Computed values

Q: What does PBEsol give for VCo2 [Immm]?
A: The magnetic moment is 0.41 Bohr magnetons per atom.

Q: What does PBEsol give for MgSn2O5 [Cmcm]?
A: The low-frequency dielectric constant is 9.9.